1. C9H9ClN2O2 (P-1), (001) biaxial strain, ε = +2.4%: optB88-vdW calculated bandgap energy 2.37 eV
2. Y2In4O9 (Cm), (001) in-plane biaxial strain of +2%, no out-of-plane cell relaxation: HSE06 calculated bandgap energy 2.72 eV